Computed values

Crystal; Space group; Method; ΔHf [eV per atom]
LaSbS; Pnma; r2SCAN; -1.8